Computed values

| crystal | symmetry | system | method | ion-clamped dielectric constant (E_g increased to the HSE06 value) | static dielectric constant ε_0 with a scissor correction to the HSE06 gap |
|---|---|---|---|---|---|
| ordered MoSe0.5S1.5 | #156 | - | PBEsol, with the gap widened to HSE06's | 11.9 | 12.2 |
| B3 BeTe | - | carriers: both | PBEsol, with the gap widened to HSE06's | 6.7 | 7.8 |
| Cs2NaPt3RhTe6 | #166 | carriers: holes | PBEsol, with the gap widened to HSE06's | 10.2 | 13.0 |
| Th3P4 | I-43d | carriers: holes | PBEsol, with the gap widened to HSE06's | 20.6 | 36.3 |
| BeSiAs2 | #26 | carriers: holes | PBEsol, with the gap widened to HSE06's | 9.6 | 10.5 |
| K2PtH4 | P4/mmm | carriers: electrons | PBEsol, with the gap widened to HSE06's | 3.3 | 6.6 |
| VBO4 | #141 | carriers: holes | PBEsol, with the gap widened to HSE06's | 8.0 | 22.8 |
| HgCd2BeTe4 | I-42m | - | PBEsol, with the gap widened to HSE06's | 8.3 | 12.4 |